When Cl(N) in wurtzite indium(III) nitride (space group P63mc) (1/18 substitution) is calculated with r2SCAN+D3(BJ)+SOC (remark: doubtful: it includes the strain energy of another functional's geometry), the substitutional energy is 0.79 eV.
When C(N) (site 3 of 6) in tetragonal ordered Zr0.5Ti0.5N (space group P4mm) (1/24 substitution) is calculated with DFT-PBEsol, the substitutional energy is 1.97 eV.
When O(F) in cubic manganese(II) hexafluorotitanate (MnTiF6) (space group Fm-3m) (1/24 substitution) is calculated with DFT (LDA) (remark: doubtful: it includes the strain energy of another functional's geometry), the substitutional energy is 1.14 eV.
We ran AM05 on Cd(Al) (next to 4 Rh and 4 Ru) in tetragonal Al4RhRu3 (space group P4/mmm) (1/16 substitution) (remark: doubtful: it includes the strain energy of another functional's geometry) and found that its substitutional energy is 2.69 eV.
When Zn(Si) (site 3 of 3) in monoclinic Ir3Y2Si5 (space group C2/c) (1/20 substitution) is calculated with DFT-PBEsol, the substitutional energy is 1.08 eV.
We ran r2SCAN+rVV10+SOC on Zr(Ba) in rhombohedral TaLaBa2O6 (space group R-3) (1/8 substitution) and found that its substitutional energy is 3.40 eV.
When In(Bi) in tetragonal Bi2AuY (space group P4/mmm) (1/16 substitution) is calculated with MACE-MPA-0 (machine-learned potential), the substitutional energy is -0.08 eV.
We ran DFT (r2SCAN) on Zn(Cu) in tetragonal SnIn2CuAu2 (space group P-4m2) (1/4 substitution) and found that its substitutional energy is -0.73 eV.
When Cu substituting for V in B2 VRu (space group Pm-3m) (1 in 16) is calculated with DFT-PBEsol, the substitutional energy is -0.32 eV.
When Al(Ga) in hexagonal GaTi2N (space group P63/mmc) (1/8 substitution) is calculated with DFT (LDA) (remark: doubtful: it includes the strain energy of another functional's geometry), the substitutional energy is 0.24 eV.
When a vanadium-on-Co substitution in cubic GaCoMn2 (space group F-43m) (1/8 substitution) is calculated with MACE-MPA-0 (machine-learned potential), the substitutional energy is 0.19 eV.
We ran DFT-PBEsol on Ru substituting for Al in Ti5Al2C3 (space group R-3m) (1 in 8) and found that its substitutional energy is 1.58 eV.
We ran DFT (r2SCAN) on Cu(Cr) in α-chromium metal (1/32 substitution) and found that its substitutional energy is 1.31 eV.
When Sn(In) in trigonal In2Sc3YN6 (space group P-3m1) (1/8 substitution) is calculated with PET-MAD-S 1.6+D3(BJ) (machine-learned potential), the substitutional energy is 0.20 eV.
When Sb(Al) in Rh2O3(II)-type aluminium oxide (1/16 substitution) is calculated with SCAN+rVV10 (remark: doubtful: it includes the strain energy of another functional's geometry), the substitutional energy is 7.98 eV.
We ran DFT (r2SCAN) on Bi(Sb) in orthorhombic CuMgSb (space group Pnma) (1/16 substitution) and found that its substitutional energy is 0.61 eV.